r2SCAN, of the electrons alone, at long wavelengths run on β-SnS in Cmcm finished: Δn = 1.029, index of refraction = 4.070 [experiment: SnS (orthorhombic): refractive index = 3.6 (single crystal, infrared, extrapolated to zero wavelength, excluding lattice and free-carrier parts, infrared reflection)]